Simulation summary

Within PET-OMAD-S (machine-learned potential), rhombohedral InZnAuBa [R3m] is found to have a shear modulus (Hill average) of 15.19 GPa, a Young's modulus (Hill average) of 40.95 GPa, an elastic constant C11 of 83.35 GPa, an elastic constant C12 of 50.12 GPa, an elastic constant C13 of 28.57 GPa and an elastic constant C33 of 49.46 GPa. cubic GaIrBe4 [F-43m] was studied in DFT (LDA), where its formation energy equals -0.42 eV per atom. Within DFT (r2SCAN), orthorhombic ZnCdMg2Te4 [Pmm2] is found to have a formation energy of -0.80 eV per atom. trigonal Zn2SrBa2 [P-3m1] was studied in HISS+SOC, where its density of states within about 0.2 eV of the Fermi level equals 0.998 states/eV per atom. Within r2SCAN+rVV10, triclinic Pb2SrBaBr8 [P-1] is found to have a computed band gap of 3.33 eV. tetragonal Al2CO [P-4m2] was studied in PET-OMat-S (machine-learned potential), where its shear modulus (Hill average) equals 102.3 GPa, its Young's modulus (Hill average) equals 250.0 GPa, its energy relative to the R-3m structure equals -8.98 meV/atom, its Poisson's ratio (Hill average) equals 0.222, its longitudinal speed of sound in a polycrystal equals 9.757 km/s and its transverse speed of sound in a polycrystal equals 5.831 km/s. Within rVV10, trigonal AlAsSiSe [P3m1] (remark: without LO-TO splitting) is found to have a highest zone-center phonon of 476 cm⁻¹. tetragonal Au3CuY2Mg2 [I4mm] was studied in r2SCAN+SOC, where its volume equals 19.7 Å³ per atom. Within DD-PBE0, tetragonal Ga2MgGeN4 [I-42m] is found to have a computed band gap of 3.55 eV. Within v2-sregTM, tetragonal Al2GaFe3 [P4/mmm] is found to have a density of states within about 0.2 eV of the Fermi level of 1.004 states/eV per atom, a spin polarisation near the Fermi level of -74.44 % and a largest spin moment on one atom of 0.845 μB. D022 Al3Nb (-2.4% biaxial strain parallel to (110)) was studied in DFT (r2SCAN) (remark: without LO-TO splitting), where its highest zone-center phonon equals 410 cm⁻¹. orthorhombic LiSi2P3 [Imm2] was studied in DFT (r2SCAN), where its lattice constant a equals 3.667 Å, its lattice constant b equals 11.26 Å, its lattice constant c equals 5.519 Å, its density equals 2.274 g/cm³ and its mean distance to the nearest neighbour equals 2.250 Å. Within PET-MAD-S 1.6 (machine-learned potential), trigonal K4SeSO6 [P3m1] (-3% biaxial strain parallel to (0001)) is found to have a volume of 17.8 Å³ per atom. Within DFT-PBEsol, InGaSbAs [P4/nmm] is found to have a volume of 22.7 Å³ per atom. BeHg3S4 [I-42m] (-0.5% biaxial strain in the (001) plane) was studied in DFT-PBEsol (remark: without LO-TO splitting), where its highest zone-center phonon equals 511 cm⁻¹. rhombohedral Sn2Ge3S2Se3 [R3m] (under 0.5 GPa) was studied in DFT (r2SCAN), where its lattice constant a equals 3.952 Å, its lattice constant c equals 53.37 Å, its density equals 5.220 g/cm³, its mean distance to the nearest neighbour equals 2.664 Å, its shortest distance from S to its first shell of neighbours equals 2.568 Å and its longest distance from S to its first shell of neighbours equals 3.050 Å.